DFT results

At the r2SCAN shifted to the HSE06 gap level, Li$_{2}$PbThS$_{4}$ (space group P2/m, no. 10) shows a refractive index at 589 nm (perpendicular to the bc plane) of 2.60, a refractive index at 589 nm (along b) of 2.76 and a refractive index at 589 nm (along c) of 2.82. According to r2SCAN+rVV10 shifted to the HSE06 gap, C$_{10}$H$_{8}$Cl$_{3}$NOS (space group P-1, no. 2) has a refractive index at 589 nm (at 31° from c) of 1.65, a refractive index at 589 nm (at 5° from a) of 1.87 and a refractive index at 589 nm (at 45° from b) of 1.91. According to r2SCAN shifted to the HSE06 gap, K$_{3}$DyV$_{2}$O$_{8}$ (space group P-3m1, no. 164) has a refractive index at 589 nm (across c) of 1.84 and a refractive index at 589 nm (along c) of 1.91. According to r2SCAN shifted to the HSE06 gap, Al$_{2}$Ge$_{2}$O$_{7}$ (space group C2/m, no. 12) has a refractive index at 589 nm (at 39° from a) of 1.74, a refractive index at 589 nm (along b) of 1.74 and a refractive index at 589 nm (at 27° from c) of 1.78. At the r2SCAN shifted to the HSE06 gap level, CeHS (space group P63/mmc) shows a refractive index at 589 nm (across c) of 2.84 and a refractive index at 589 nm (along c) of 2.64. According to r2SCAN shifted to the HSE06 gap, Sr$_{2}$IrTaO$_{6}$ (space group C2/m, no. 12) has a refractive index at 589 nm (along b) of 2.32, a refractive index at 589 nm (nearly perpendicular to the bc plane) of 2.32 and a refractive index at 589 nm (at 6° from c) of 2.33. According to r2SCAN+U+rVV10 shifted to the HSE06 gap, LiMnI$_{3}$ (space group C2/m, no. 12) has a refractive index at 589 nm (at 10° from a) of 2.00, a refractive index at 589 nm (along b) of 2.02 and a refractive index at 589 nm (nearly perpendicular to the ab plane) of 2.03. According to r2SCAN+U+rVV10 shifted to the HSE06 gap, KTl$_{2}$MnCl$_{6}$ (space group P-1, no. 2) has a refractive index at 589 nm (at 33° from b) of 1.78, a refractive index at 589 nm (at 7° from c) of 2.13 and a refractive index at 589 nm (at 19° from a) of 2.30.